We ran HSE06 ΔSCF on r²SCAN geometries on a hydroxyl's O at interstitial H (charge +1) in low-density amorphous structure of InGaZnO₄ at 4.75 grams per cubic centimetre (remark: a learned potential made the glass; some sites aren't minima in HSE06; some sites include a lasting rearrangement of the glass) and found that its 1σ spread of the O 1s core-level binding-energy shift over 32 sites is 0.33 eV.

We ran transition-state theory on rev-vdW-DF2//r²SCAN+rVV10 on the reaction O-H* + SiMe3Cl → O-SiMe3* + HCl (SiMe3Cl = chlorotrimethylsilane) on methylated amorphous SiO₂ with 2.8 × 10¹⁴ Si-CH₃/cm² and 1.4 × 10¹⁴ OH/cm² (SiOCH model) (in-plane cell area 1.45 nm², pressure of the gas 10 Pa) (remark: this method missed its lab check on sticking probabilities; one patch of a glass that a learned potential made; the slab may have a lower form) and found that its activation energy of the reaction from the adsorbed state, from the local Arrhenius slope at 250 °C is 1.29 eV, its log10 of the rate constant from the adsorbed state in s⁻¹ at 250 °C is -0.8, its log10 of the back-reaction rate constant in s⁻¹ at 250 °C is -1.7 and its log10 of the reaction probability per impingement at T = 250 °C is -12.6.